Simulation summary

hydrogen interstitial (H_i) in a-InGaZnO4 quenched at a rate of 3 K/ps, 168-atom sample no. 2, Fermi level at the conduction band minimum, against ½H2
functional: DD-PBE0
remark: a learned potential made the glass; the activation energy is too high, to judge by measurements
E_f + E_m (lowest formation energy, long-range migration barrier), q = +1: 0.89 eV